formula; space group; case; theory; result
Mg9In4 intermetallic; I4/m, No. 87; Ca dopant on a Mg site (site 3 of 3), 1 out of 27; DFT-PBEsol; electronic density of states near the Fermi level (within about 0.4 eV) 0.403 states/eV per atom
W2IrRh5 intermetallic; Amm2, No. 38; -; rev-vdW-DF2; electronic density of states near the Fermi level (within about 0.4 eV) 0.684 states/eV per atom
Mo3Se3I; R-3, No. 148; neutral vacant I site, 28-site supercell; optB88-vdW; electronic density of states near the Fermi level (within about 0.4 eV) 0.504 states/eV per atom
Ba2Bi intermetallic; I4/mmm, No. 139; As dopant on a Bi site, 1 out of 10; DFT-r2SCAN; electronic density of states near the Fermi level (within about 0.4 eV) 0.518 states/eV per atom
rhodium palladium silicide Rh2PdSi2; P4/mbm, No. 127; neutral C interstitial, 30-site supercell; mBEEF; electronic density of states near the Fermi level (within about 0.4 eV) 0.308 states/eV per atom
scandium gallium nitride Sc6Ga2N; Fm-3m, No. 225; Cd dopant on a Ga site, 1 out of 8; DFT-PBEsol; electronic density of states near the Fermi level (within about 0.4 eV) 0.807 states/eV per atom
chromium gallium selenide Cr2GaSe4; Fd-3m, No. 227; neutral Se interstitial, 28-site supercell; MS-PBEl; "electronic density of states near the Fermi level (within about 0.4 eV) 0.280 states/eV per atom; spin polarization ratio near the Fermi energy 15.62 %; net spin magnetization integrated over the cell 24.45 Bohr magnetons; largest local magnetic moment (spin contribution) 3.218 Bohr magnetons"
Ni2AgIn intermetallic; P-6m2, No. 187; Mg dopant on an In site (9-fold site), 1 out of 9; optB88-vdW; electronic density of states near the Fermi level (within about 0.4 eV) 0.939 states/eV per atom
PdNiGa intermetallic; P4/nmm, No. 129; Zn dopant on a Ga site, 1 out of 8; DFT-r2SCAN; electronic density of states near the Fermi level (within about 0.4 eV) 0.612 states/eV per atom
hafnium zirconium niobium nitride Hf2ZrNbN4; P-6m2, No. 187; Pb dopant on a Zr site, 1 out of 4; DFT-HSE06; electronic density of states near the Fermi level (within about 0.4 eV) 0.242 states/eV per atom
Ba2Pt3PdZn4; P-4m2; neutral Zn vacancy (site 2 of 3), 30-atom cell; DFT-HSE06; electronic density of states near the Fermi level (within about 0.4 eV) 0.248 states/eV per atom
SnSiTe3; P-31m, No. 162; -; rMS-RPBEl; electronic density of states near the Fermi level (within about 0.4 eV) 0.341 states/eV per atom
La3ZnIn2 intermetallic; P-3m1, No. 164; -; DFT-r2SCAN; electronic density of states near the Fermi level (within about 0.4 eV) 0.799 states/eV per atom
RhNiAuIn; F-43m; Cd substituting for Au, 1 in 8; DFT-HSE06; electronic density of states near the Fermi level (within about 0.4 eV) 0.267 states/eV per atom
Sn2Si6C5Ge3; Pm, No. 6; neutral vacant Si site (site 3 of 6), 32-site supercell; DFT-PBEsol; electronic density of states near the Fermi level (within about 0.4 eV) 0.185 states/eV per atom
tantalum manganese silicide TaMn2Si; Fm-3m, No. 225; neutral vacant Ta site, 32-site supercell; HISS; "electronic density of states near the Fermi level (within about 0.4 eV) 0.335 states/eV per atom; spin polarization ratio near the Fermi energy 13.17 %; net spin magnetization integrated over the cell 21.04 Bohr magnetons; largest local magnetic moment (spin contribution) 3.435 Bohr magnetons"